First-principles data

Task: estimate the DFT (PBEsol) result for the (10-10) surface of MgScPtSi (P63mc) (11.2 Å film).
Answer: mean nearest-neighbor separation 2.557 Å, z_max − z_min of the slab's atomic positions 10.03 Å and min. internuclear distance 2.332 Å